DFT results

Compound  Space group  Case  Method  Remark  Result
Mo6CuAl  Pm-3, #200  -  r²SCAN+SOC  doubtful  density of electronic states g(E) within roughly 0.2 eV on either side of the Fermi level 0.527 states/eV per atom
B19 TiPt  Pmma  +3.38% shear strain between [100] and [010]  r²SCAN+rVV10  -  density of electronic states g(E) within roughly 0.2 eV on either side of the Fermi level 0.857 states/eV per atom; Fermi-surface average of vF 3.701 10⁵ m/s; elastic strain energy 4.023 meV per atom; shearing stress (τ) 2.469 GPa
AlB2-type VB2  -  +4.5% shear strain between [0001] and [1-100]  PBEsol  -  density of electronic states g(E) within roughly 0.2 eV on either side of the Fermi level 0.396 states/eV per atom; Fermi-surface average of vF 4.995 10⁵ m/s; elastic strain energy 11.73 meV per atom; shearing stress (τ) 10.93 GPa
Ti5MoSi2  P-4m2, #115  -  r²SCAN+SOC  -  density of electronic states g(E) within roughly 0.2 eV on either side of the Fermi level 1.307 states/eV per atom
Hf4CN3  P-3m1  on the lattice of Nb4CN3  PBEsol  -  density of electronic states g(E) within roughly 0.2 eV on either side of the Fermi level 0.269 states/eV per atom
BaNi3  R-3m  +1% uniaxial strain along [0001]  LDA  -  density of electronic states g(E) within roughly 0.2 eV on either side of the Fermi level 0.868 states/eV per atom; Fermi-surface average of vF 2.870 10⁵ m/s; elastic strain energy 0.585 meV per atom; longitudinal stress in uniaxial tension (+) or compression (−) 1.311 GPa
W3NbC2N2  Pmm2, #25  on the lattice of Ta3NbC2N2  PBEsol  -  density of electronic states g(E) within roughly 0.2 eV on either side of the Fermi level 0.283 states/eV per atom
Hf3TiIn  Imm2, #44  +3% uniaxial strain along [100], other dimensions held  HSE06  -  density of electronic states g(E) within roughly 0.2 eV on either side of the Fermi level 0.596 states/eV per atom; elastic strain energy 9.981 meV per atom; longitudinal stress in uniaxial tension (+) or compression (−) 4.830 GPa
VPt  P4/mmm  +3% biaxial strain in the (100) plane  PBEsol+SOC  -  density of electronic states g(E) within roughly 0.2 eV on either side of the Fermi level 0.800 states/eV per atom; Fermi-surface average of vF 4.096 10⁵ m/s
Y3Ru2In  P4/mmm, #123  +2% biaxial strain in the (110) plane, other dimensions held  HSE06  -  density of electronic states g(E) within roughly 0.2 eV on either side of the Fermi level 0.434 states/eV per atom; elastic strain energy 10.38 meV per atom; average of the two in-plane principal stresses (tension taken as positive) 3.606 GPa
Ti2NbSi2  P4/mbm  +3% uniaxial strain along [110], other dimensions held  OFR2  -  density of electronic states g(E) within roughly 0.2 eV on either side of the Fermi level 0.485 states/eV per atom; elastic strain energy 13.11 meV per atom; longitudinal stress in uniaxial tension (+) or compression (−) 9.169 GPa
Mg2Zn3Al  R-3m  +0.8% biaxial strain in the (0001) plane  AM05  -  density of electronic states g(E) within roughly 0.2 eV on either side of the Fermi level 0.327 states/eV per atom
Cu2CdPbS2Se2  Fmm2, #42  -  r²SCAN  -  density of electronic states g(E) within roughly 0.2 eV on either side of the Fermi level 0.226 states/eV per atom
SrMgCu2  R-3m  -  HISS  -  density of electronic states g(E) within roughly 0.2 eV on either side of the Fermi level 0.401 states/eV per atom; Fermi-surface average of vF 8.430 10⁵ m/s
ZrAgSn  I4mm  -  OFR2  -  density of electronic states g(E) within roughly 0.2 eV on either side of the Fermi level 0.609 states/eV per atom; Fermi-surface average of vF 4.565 10⁵ m/s
CoAlGe  P4/nmm, #129  -  PBEsol  -  density of electronic states g(E) within roughly 0.2 eV on either side of the Fermi level 0.470 states/eV per atom; spin polarization near EF 25.07 %; Hill shear modulus 71.47 GPa; polycrystalline Young's modulus (Hill) 182.2 GPa; single-crystal elastic constant C11 220.3 GPa; single-crystal elastic constant C12 65.21 GPa
CoN  F-43m  -  optB88-vdW  -  density of electronic states g(E) within roughly 0.2 eV on either side of the Fermi level 0.749 states/eV per atom; Fermi-surface average of vF 4.843 10⁵ m/s
TaNi5  F-43m, #216  -2.4% uniaxial strain along [111]  r²SCAN+rVV10  -  density of electronic states g(E) within roughly 0.2 eV on either side of the Fermi level 0.690 states/eV per atom
GaSb3Se4Te2  R3m, #160  -  optB88-vdW  -  density of electronic states g(E) within roughly 0.2 eV on either side of the Fermi level 0.096 states/eV per atom
VTi2SiC4  P3m1, #156  -1.5% uniaxial strain along [11-20], other dimensions held  LDA  -  density of electronic states g(E) within roughly 0.2 eV on either side of the Fermi level 0.368 states/eV per atom
AgIrCu  P4/nmm, #129  -  PBEsol  -  density of electronic states g(E) within roughly 0.2 eV on either side of the Fermi level 0.888 states/eV per atom; Hill shear modulus 62.20 GPa; polycrystalline Young's modulus (Hill) 169.1 GPa; single-crystal elastic constant C11 297.2 GPa; single-crystal elastic constant C12 162.4 GPa; single-crystal elastic constant C13 171.7 GPa
TiV  Imma, #74  -  SOGGA  -  density of electronic states g(E) within roughly 0.2 eV on either side of the Fermi level 1.548 states/eV per atom; Fermi-surface average of vF 2.354 10⁵ m/s
PtAgCu2  P2/m, #10  -  WC  -  density of electronic states g(E) within roughly 0.2 eV on either side of the Fermi level 0.353 states/eV per atom; Fermi-surface average of vF 7.058 10⁵ m/s
IrNiCu2  P4mm, #99  -  revTPSS  -  density of electronic states g(E) within roughly 0.2 eV on either side of the Fermi level 1.030 states/eV per atom; Fermi-surface average of vF 2.787 10⁵ m/s
HfZrMoIr  F-43m, #216  -  HSE06  -  density of electronic states g(E) within roughly 0.2 eV on either side of the Fermi level 0.625 states/eV per atom; Fermi-surface average of vF 5.023 10⁵ m/s; Hill shear modulus 94.06 GPa; polycrystalline Young's modulus (Hill) 243.8 GPa; single-crystal elastic constant C11 375.2 GPa; single-crystal elastic constant C12 110.8 GPa
La2InGe  P4/mmm, #123  -  r²SCAN  -  density of electronic states g(E) within roughly 0.2 eV on either side of the Fermi level 0.673 states/eV per atom
CuAl2  Cmmm, #65  -  r²SCAN  -  density of electronic states g(E) within roughly 0.2 eV on either side of the Fermi level 0.343 states/eV per atom; directionally averaged bare plasma frequency 9.797 eV; mean ρ0 × λ over crystal directions 6.540 10⁻¹⁶ Ω m²
MgLaYAl  F-43m, #216  -  PBEsol  -  density of electronic states g(E) within roughly 0.2 eV on either side of the Fermi level 0.701 states/eV per atom; Fermi-surface average of vF 2.733 10⁵ m/s
B20 PtAl  -  +1.6% biaxial strain in the (111) plane  PBEsol+SOC  -  density of electronic states g(E) within roughly 0.2 eV on either side of the Fermi level 0.215 states/eV per atom
MnRhPtZn  F-43m  -  r²SCAN-L  -  density of electronic states g(E) within roughly 0.2 eV on either side of the Fermi level 0.454 states/eV per atom; Fermi-surface average of vF 3.803 10⁵ m/s; spin polarization near EF 34.02 %; maximum spin magnetic moment on a single atom 3.770 μ_B
BaSrAu4  P6/mmm  -  SCAN  -  density of electronic states g(E) within roughly 0.2 eV on either side of the Fermi level 0.307 states/eV per atom
CV2  P-3m1, #164  -  PBEsol  -  density of electronic states g(E) within roughly 0.2 eV on either side of the Fermi level 0.529 states/eV per atom